- ferroelectric orthorhombic ZrO2, sodium incorporated on the zirconium sublattice (Na_Zr): r2SCAN Na off-site displacement, q = +1 0.25 Å